First-principles data

At the DFT-PBE level, SrRh (Cmcm) shows a formation energy of -0.2 eV per atom.
According to DFT-PBE, VMnFeSi (P4/nmm) has a magnetic moment of 0.0 μB per atom.
According to r²SCAN+rVV10, BiAl2AsO6 (P-1) has a shear modulus of 37.4 GPa and a Young's modulus of 91.9 GPa.
At the DFT-r2SCAN level, TiCo2Zn (Fm-3m) shows a formation energy of -0.3 eV per atom.
According to r²SCAN+U, CaCr2O4 (Fd-3m) has a computed least direct gap of 3.01 eV.
According to DFT-r2SCAN, YOs2B3 (Cmcm) has a magnetic moment of 0.0 μB per atom.
According to r²SCAN+rVV10, K-natrolite (K2Al2Si3O10·2H2O) has a density of 2.18 g/cm³, an energy above competing phases of 19 meV/atom and a cohesive energy of 5.45 eV/atom.
According to DFT-r2SCAN, La4NiPtSb4 (P21/m) (non-spin-polarized) has a volume of 29 Å³ per atom.
According to DFT-PBE, La2CI2 (P-3m1) has a formation energy of -0.9 eV per atom.
At the DFT-r2SCAN level, EuGa3 (Pm-3m) shows a density of 7.40 g/cm³, an energy above competing phases of 171 meV/atom, a cohesive energy of 3.06 eV/atom and a states at Fermi level of 0.46 per eV per atom.
According to r²SCAN+rVV10, OsReAsS3 (P21) has a density of 9.43 g/cm³, an energy above competing phases of 99 meV/atom and a cohesive energy of 5.28 eV/atom.
At the DFT-r2SCAN level, GdPdSi (Pnma) shows a magnetic moment of 0.0 μB per atom.
At the r²SCAN+U level, MnFe2TcO6 (R32) shows a largest atomic moment of 4.03 μB, a magnetisation of 0.00 T and a lead of parallel spins over the best other order of -258 meV per magnetic atom.
According to DFT-r2SCAN, Rb2LiTlF6 (Fm-3m) has a volume of 15 Å³ per atom.
According to r²SCAN+U, KLi2FeF6 (I4mm) has a magnetic moment of 0.0 μB per atom.
According to DFT-r2SCAN, VMoF6 (Fm-3m) has a largest atomic moment of 1.62 μB and a magnetisation of 0.00 T.
According to DFT-r2SCAN, rhombohedral barium cerate has a magnetic moment of 0.0 μB per atom.
At the r²SCAN+U level, RbV3O6 (P-1) shows a computed least direct gap of 0.80 eV.
According to DFT-PBE, Si2C2O (R-3m) has a volume of 10 Å³ per atom.
According to DFT-HSE06, TlIn2GaTe4 (I222) has a computed band gap of 0.7 eV.
According to r²SCAN+rVV10, HfZr2Se4S2 (C2/m) has a volume of 25 Å³ per atom.
According to r²SCAN+U, Li2ZnMnF6 (R-3) has a magnetic moment of 0.0 μB per atom.
At the r²SCAN+U level, Cs2Co2O5 (Cmce) shows a volume of 21 Å³ per atom.
At the r²SCAN+rVV10 level, KBaAs (P63/mmc) shows a density of 4.25 g/cm³ and a cohesive energy of 3.09 eV/atom.
At the the learned potential PET-MAD, at its own relaxed structure and not DFT's level, RbMgZrF7 (P21/m) shows a volume, as a learned potential alone relaxes it of 13.56 Å³ per atom, a formation energy, as a learned potential alone relaxes it of -3.803 eV per atom and an energy above rivals, as a learned potential alone relaxes it of 52 meV per atom.
According to PBEsol, harmonic, CsZr2Se6 (Immm) has a lowest optical phonon at Γ (negative if imaginary) by PBEsol of 29 cm⁻¹, a highest phonon at Γ without the LO shift by PBEsol of 249 cm⁻¹, a lowest phonon among the waves that double the cell (negative if imaginary) by PBEsol of 12 cm⁻¹, a most imaginary phonon (negative, or 0 if there is none) by PBEsol of 0 cm⁻¹, a top of the phonon spectrum by PBEsol of 252 cm⁻¹ and a mean phonon frequency by PBEsol of 140 cm⁻¹.
At the DFT-r2SCAN level, NbNiSn (P63/mmc) (non-spin-polarized) shows a formation energy of -0.2 eV per atom.
According to DFT-r2SCAN, LiMn2Ge (P4/nmm) has a largest atomic moment of 3.87 μB, a magnetisation of 0.00 T, a size of the spin polarisation at Fermi level of 0.0 % and a lead of parallel spins over the best other order of -81 meV per magnetic atom.
According to DFT-r2SCAN, K2VBr2F4 (I4/mmm) has a volume of 22 Å³ per atom.
According to r²SCAN+rVV10, UNBr (P4/nmm) has a largest atomic moment of 1.68 μB, a magnetisation of 0.00 T and a lead of parallel spins over the best other order of -7 meV per magnetic atom.
According to r²SCAN+U, Al2V3O6 (C2/m) (remark: the magnetic order is undecided) has a magnetic moment of 0.0 μB per atom.
At the r²SCAN+D4 level, WTeS (P63mc) shows an exfoliation energy of 26.2 meV/Å².